DFT results

Crystal & Functional & Result \\
\hline
Fm-3m CaO(100) on Pnma NaMgF3(101) & r2SCAN+rVV10 with HSE06 band edges & valence offset (film less substrate) 3.52 eV; conduction offset (film less substrate) -0.777 eV \\
P63/mmc NiSb(10-11) on P-3m1 Mg3Nb6O11(10-10), fit 2 & r2SCAN+rVV10 & shortest distance across 1.88 Å; interface dipole 0.415 eV \\
cubic TiC(100)/hexagonal AlN(10$\bar{1}$0) stack & r2SCAN+rVV10 & shortest distance across 1.55 Å; interface dipole 0.665 eV \\
tetragonal SnO$_2$(110) with a rhombohedral SbI$_3$(10$\bar{1}$1) overlayer & r2SCAN+rVV10 with HSE06 band edges & valence offset (film less substrate) 2.06 eV; conduction offset (film less substrate) 1.40 eV \\
Fm-3m LaSb(100) on R-3m BaSiF6(11-20) & r2SCAN+rVV10 & shortest distance across 2.66 Å; interface dipole 0.415 eV \\
P-3m1 TiTe2(0001) on Cmcm CaAg(001) & r2SCAN+rVV10 & work of separation 1.22 J/m²; shortest distance across 2.78 Å; contact potential 1.84 eV \\
cubic PbSe(110)/orthorhombic InS(010) stack & r2SCAN+rVV10 & work of separation 0.714 J/m²; shortest distance across 2.77 Å; interface dipole -1.27 eV \\
Fm-3m Rh2P(110) on Im-3m W(111), fit 3 & r2SCAN+rVV10 & work of separation 4.43 J/m²; shortest distance across 2.33 Å; contact potential 0.613 eV \\